Calculated properties

* SiH2Cl2 adsorbed on the clean TaC(100) surface, undissociated, 0.78 molecules/nm²: rev-vdW-DF2 (remark: at best metastable, as a reacted form is lower in r2SCAN+rVV10) shortest Si-C bond length between adsorbate and surface 1.82 Å